Within r²SCAN, MnTaO4 in I41md is found to have a B0 of 199 GPa.